First-principles data

According to HSE12s, Zr2CoSi2 (C2/m) has a theoretical energy gap of 0.0 eV. According to r²SCAN, a neutral Ru-on-In antisite in Ru2InSn (P4/mmm) (32-atom cell, from the pure elements) has a formation energy E_f of 2.0 eV. According to HSE, a neutral In interstitial in In3Ga3AlSb7 (P1) (28-atom cell) has a theoretical widest gap in the density of states around EF of 0.753 eV and a theoretical ε(lowest unoccupied) − ε(highest occupied) of 0.000 eV. At the r²SCAN level, the (110) surface plane of Sc4Rh5In (P4/mmm) (9.1 Å thick film) shows a γ_surf of 1.7 J m⁻². At the HSE level, the (110) surface plane of PbSn2S2Se (Cmc21) (11.3 Å thick film) (remark: doubtful: the cell's symmetry or starting geometry may have kept it from a lower structure) shows a theoretical direct band gap of 2.035 eV. At the r2SCAN+rVV10 level, Ni2AgIn (P-3m1) shows a density of electronic states g(E) within roughly 0.4 eV on either side of the Fermi level of 0.820 states/eV per atom. According to r2SCAN+SOC, Si substituting for Ge in BaNi2Ge (P63/mmc) (1 in 8) has a density of electronic states g(E) within roughly 0.4 eV on either side of the Fermi level of 0.663 states/eV per atom. At the GGA-PBEsol level, the (0001) surface plane of Co3Pd (P63/mmc) (8.2 Å thick film) (remark: doubtful) shows a spin polarization P close to the Fermi level of -61.51 %.